{"compound": "MgMoF6 (magnesium molybdenum fluoride)", "space_group": "P-31c", "system": "vanadium replacing molybdenum, 1 out of 6", "method": "r²SCAN", "remark": "doubtful: the run may have ended in a false, metastable or unconverged electronic or spin state", "mean distance from the doped site to its 6 nearest neighbours [Å]": 1.882}
{"compound": "YZn3N3 (yttrium zinc nitride)", "space_group": "P6_3/mmc", "system": "point defect Si(N) (6-fold site), 4.17% Si substitution", "method": "r²SCAN", "remark": "doubtful: the result may have an error that comes from the set-up or the analysis", "mean distance from the doped site to its 6 nearest neighbours [Å]": 2.481}
{"compound": "rocksalt indium(III) arsenide", "system": "point defect Si(As), 6.25% Si substitution", "method": "r²SCAN", "remark": "doubtful: the k-mesh, or the interpolation on it, may be too coarse", "mean distance from the doped site to its 6 nearest neighbours [Å]": 2.849}
{"compound": "Ca2AlO4 (calcium aluminum oxide)", "space_group": "I4/mmm", "system": "point defect Cd(Al), 1 out of 5", "method": "r²SCAN", "mean distance from the doped site to its 6 nearest neighbours [Å]": 2.146, "change in volume per atom [%]": 4.095}